Calculated properties

compound  system  theory  remark  result
WSSe/Mo0.25W0.75S2 van der Waals heterostructure  -  r²SCAN+rVV10 with HSE06 band edges  this method failed a lab check: barrier for holes  valence band lineup (Mo0.25W0.75S2 measured from WSSe) -0.702 eV
Co in place of Ti at the interface of TiC(111) on 4H-SiC(0001)  3.05×10¹⁴ per cm²  DFT (r2SCAN)  a lone dopant may differ; an idealized interface; this method failed its lab check on Si and Ge  energy difference ΔE for Ti-site substitution in the first TiC atomic layer, measured from the main interface site 0.00 eV; site energy when replacing titanium in the interior of TiC, with the main interface site taken as zero 1.89 eV
Fm-3m ScAs(100) on I4/mmm Ba3In2O6(001)  -  r²SCAN+rVV10 with HSE06 band edges  this method failed a lab check: a barrier's change between two metals on one substrate  electron Schottky barrier -0.03 eV; hole Schottky barrier 2.15 eV
Hf3Si2 on Si(111), with segregated S  -  DFT (r2SCAN)  -  energy per unit interface area 0.52 J/m2